Calculated properties

According to DFT-r2SCAN, grain boundary diffusion of Co in bcc Nb along the Σ5(210)[001] symmetric tilt boundary (remark: this method missed its lab check) has an energy of substitutional Co relative to the lowest-energy Co configuration there of 0.21 eV, an energy of substitutional Co paired with an Nb-site vacancy, relative to the lowest-energy Co state there of 0.92 eV and a relative stability of the Co interstitial/interstitialcy (energy above the lowest-energy Co state there) of 0.00 eV.